Calculated properties

With HSE06, we obtain for CaTh(PO4)2 (I-4m2, #119) a calculated band gap of 7.35 eV.

Calculations on KNa3Ga4O8 (P-4, #81) with HSE06 yield a calculated band gap of 4.54 eV.

Calculations on Ag2MgSiSe3S (Cm, #8) with G0W0 with spin-orbit coupling yield a calculated band gap of 2.20 eV.

With HSE06, we obtain for Nb4O9(O2) (P1) a calculated band gap of 3.21 eV.

Calculations on WBSe3 (R3m, #160) with rev-vdW-DF2 yield a calculated band gap of 1.16 eV.

With r2SCANh, we obtain for Ag2HgGeS4 (Pc, #7) a calculated band gap of 1.52 eV.

With PBE0, we obtain for BaGeF6 (R-3m, #166) a calculated band gap of 9.32 eV.

Calculations on Tl2ZrO5 (Pnma) with HSE06 yield a calculated band gap of 1.53 eV.